Calculated properties

r²SCAN ΔSCF on r²SCAN+rVV10 geometries gives a Si atom (bonded to 2 H and 2 I) of intact adsorbed SiH2I2 on pristine GaN (10-10) facet (θ = 1.01 nm⁻²) (remark: not checked against measurements; at best metastable, as a reacted form is lower) an initial-state component of the Si 2p3/2 chemical shift with respect to silicon bonded to 2 hydrogen and 2 iodine atoms in gaseous SiH₂I₂ of 1.04 eV.